Simulation summary

LiZrNO (space group Pmmn)
functional: PBEsol
remark: without LO-TO splitting
highest zone-center phonon frequency: 593 cm⁻¹

Ga4AlSb5 (space group R3m)
functional: PBEsol
calculated band gap: 0.15 eV
experiment: Al0.2Ga0.8Sb (alloy, F-43m): band gap = 0.94 eV (300 K, cast ingot, p-type 8.6e17 to 2.8e18 cm-3, optical)

NiV (space group Pm3̄m), lattice fixed to that of MoV
functional: optB88-vdW+SOC
density of states within about 0.2 eV of the Fermi level: 1.651 states/eV per atom
largest spin moment on one atom: 1.417 μB
largest orbital moment on one atom, in size: 0.022 μB

Cs₂Li₄AsSb (space group Pmm2)
functional: PBEsol+D3(BJ)+SOC
bulk modulus: 21 GPa

ScSn₂NbO₆ (space group Amm2)
functional: LMBJ
remark: doubtful
mean electron effective mass: 1.15 electron masses

SrAl₂S₄ (strontium thioaluminate) (space group I422)
functional: PBEsol
volume: 22.8 Å³ per atom

PbFe₂S₄ (space group I4/m)
functional: MS-PBEl
remark: doubtful: it includes the strain energy of another functional's geometry
formation energy: -0.29 eV per atom

Pb₂MgSSe₂ (space group Imm2)
functional: PET-MAD-S 1.6 (machine-learned potential)
formation energy: -0.92 eV per atom

ordered MgSe₀.₅S₀.₅ (space group P4̄m2), SL with (m, n) = (4, 4)
functional: PET-OMat-S (machine-learned potential)
volume: 25.0 Å³ per atom

ordered Sn₀.₂₅Ge₀.₇₅S₂ (space group P4̄)
functional: MVS
mean electron effective mass: 0.90 electron masses

Co₃Ga₂B₂ (space group Cmmm), lattice fixed to that of Co₃Al₂B₂
functional: PBEsol
remark: without LO-TO splitting
highest zone-center phonon frequency: 906 cm⁻¹

HfMo₅Ga₂ (space group P4̄m2)
functional: HSE12s
density of states within about 0.2 eV of the Fermi level: 0.430 states/eV per atom

CaZnSi₂N₄ (space group I4̄)
functional: SevenNet-0 (machine-learned potential)
bulk modulus: 146 GPa

Li₂AgPSe₂S₂ (space group Fmm2)
functional: r²SCAN+D4
formation energy: -0.75 eV per atom

AuAl (space group P6̄m2)
functional: N12
lowest optical phonon at the zone centre (negative if imaginary): 211.1 cm⁻¹

AgMgBi (space group C2/m)
functional: HSE06
calculated band gap: 0.00 eV

Heusler-type trimanganese silicide, uniaxial strain ∥ [001]: -3.6%, transverse dimensions constant
functional: vdW-DF-cx
density of states within about 0.2 eV of the Fermi level: 1.145 states/eV per atom
mean Fermi velocity: 1.760 10⁵ m/s
spin polarisation near the Fermi level: 51.27 %
largest spin moment on one atom: 1.863 μB
experiment: unstrained Mn3Si (D0_3, Fm-3m): ordered moment = 1.72 μB (for Mn, 4.2 K, C site)

ZrTiTa₂Mo₆ (space group Amm2)
functional: HSE06
remark: doubtful: it includes the strain energy of another functional's geometry
energy of mixing from TiTaMo3 and ZrTaMo3 in the Fmm2 structure: 4.345 meV/atom

CoCu₅ (space group P4/mmm), +1.5% axial strain in the [001] direction
functional: TASK
density of states within about 0.2 eV of the Fermi level: 0.401 states/eV per atom
spin polarisation near the Fermi level: -40.34 %

CdHg₄Se₃Te₂ (space group Imm2)
functional: optB88-vdW
volume: 31.7 Å³ per atom

Bi₂WO₆ (bismuth tungsten oxide) (space group Aea2), -0.75% axial strain in the [010] direction
functional: r²SCAN+SOC
energy relative to the unstrained cell: 0.191 meV/atom
uniaxial stress, positive in tension: -0.598 GPa

TiSnPtSe6 (space group P312), at 1.5 GPa
functional: optB88-vdW
lowest optical phonon at the zone centre (negative if imaginary): -77.13 cm⁻¹

Ag₄Zn₂InGa (space group Cmmm)
functional: HSE06
density of states within about 0.4 eV of the Fermi level: 0.242 states/eV per atom
highest zone-centre vibration of the computed cell: 163.2 cm⁻¹
energy of mixing from Ag2ZnIn and Ag2ZnGa in the I4/mmm structure: 5.481 meV/atom

In₃Al₂P₂As₃ (space group Imm2)
functional: r2SCAN
formation energy: -0.48 eV per atom

Y₆Zn₄InGa (space group C2/m)
functional: vdW-DF-cx
density of states within about 0.4 eV of the Fermi level: 0.781 states/eV per atom

Mn₂FeRu (space group Pmm2), pressure: 4 GPa
functional: WC
calculated band gap: 0.00 eV

titanite-type CaGe2O5 (space group C2/c)
functional: r²SCANh
calculated smallest direct gap: 4.417 eV

Ga₇P₂As₅ (space group R3m)
functional: PBEsol
hole mass (harmonic mean over directions): 0.112 m_e
shear modulus (Hill average): 45.83 GPa
Young's modulus (Hill average): 113.8 GPa
elastic constant C11: 142.2 GPa
elastic constant C12: 43.11 GPa

Cu₂ZnGeSeS₃ (space group Cm)
functional: r²SCAN+rVV10
hole mass (harmonic mean over directions): 0.340 m_e
energy of mixing from Cu2ZnGeSe4 and Cu2ZnGeS4 in the I-42m structure: 4.151 meV/atom

NbIrCo (space group P63/mmc), at 8 GPa
functional: PET-OMAD-S (machine-learned potential)
volume: 13.2 Å³ per atom

W₂ZnO₄ (space group Fd3̄m)
functional: r2SCAN
remark: without LO-TO splitting
highest zone-center phonon frequency: 757 cm⁻¹

Ti₈CN (space group Fm3̄m)
functional: HSE06
calculated band gap: 0.00 eV